Crystal & System & Theory & Remark & Binding energy of occupied level 21 (counted from the highest, with levels of like energy grouped) [eV] & Binding energy of occupied level 22 (counted from the highest, with levels of like energy grouped) [eV] & Binding energy of occupied level 23 (counted from the highest, with levels of like energy grouped) [eV] & Binding energy of occupied level 24 (counted from the highest, with levels of like energy grouped) [eV] & Binding energy of occupied level 25 (counted from the highest, with levels of like energy grouped) [eV] & Binding energy of occupied level 26 (counted from the highest, with levels of like energy grouped) [eV] \\
\hline
gaseous As(NEt2)2(OH) & name: bis(diethylamino)(hydroxy)arsine & G0W0@ωB97X-D3(BJ)//ωB97X-D3(BJ) & not checked against measurements & 20.2 & 20.8 & 23.1 & 24.3 & 27.6 & 30.4 \\